Calculated properties

formula; space group; case; functional; remark; result
zinc-blende CdS; F-43m, cubic; ε_[111] = -0.75%, uniaxial; RPBE; -; "energy difference ΔE with respect to the unstrained lattice 0.300 meV/atom; applied uniaxial stress (σ > 0 for tension) -0.466 GPa"
pyrochlore Cd2Sb2O7; -; ε_[001] = +1%, uniaxial; PET-OMAD-S (machine-learned potential); -; "energy difference ΔE with respect to the unstrained lattice 0.717 meV/atom; applied uniaxial stress (σ > 0 for tension) 1.912 GPa"
SnMoS4; P-6m2; +2% biaxial strain in the (0001) plane; PBE+D3(BJ); -; "energy difference ΔE with respect to the unstrained lattice 10.60 meV/atom; ⟨σ∥⟩ (tension positive) 4.323 GPa"
SnGe3; P-3m1, trigonal; (0001) biaxial strain, ε = +1.5%; PBE; -; "energy difference ΔE with respect to the unstrained lattice 4.333 meV/atom; ⟨σ∥⟩ (tension positive) 1.675 GPa"
CuFeV2O7; C2, monoclinic; (010) biaxial strain, ε = +0.8%; SevenNet-l3i5 (machine-learned potential); -; "energy difference ΔE with respect to the unstrained lattice 0.610 meV/atom; ⟨σ∥⟩ (tension positive) 0.991 GPa"
rock-salt BaS; Fm-3m, cubic; (001) biaxial strain, ε = +0.5%; SevenNet-l3i5 (machine-learned potential); -; "energy difference ΔE with respect to the unstrained lattice 0.457 meV/atom; ⟨σ∥⟩ (tension positive) 0.430 GPa"
SnTe2; Fd-3m, cubic; (001) biaxial strain, ε = +3%; PBE+D3(BJ); doubtful; energy difference ΔE with respect to the unstrained lattice 4.823 meV/atom
PdAu3; I4/mmm, tetragonal; ε_[001] = +1.5%, uniaxial; PET-OMat-S (machine-learned potential); -; "energy difference ΔE with respect to the unstrained lattice 0.421 meV/atom; applied uniaxial stress (σ > 0 for tension) 0.534 GPa"